DFT results

## Al2 Ti1 [No. 63], in the TiSi2 lattice
HSEsol results
calculated band gap: 0.0 eV

## Ag4 Sc5 Sn1 [No. 123], in the Sc5Ag4Al lattice
DFT (r2SCAN) results
remark: doubtful: the average over energy may be far from the value at the Fermi level itself, and can even change the other way
density of states within about 0.2 eV of the Fermi level: 0.772 states/eV per atom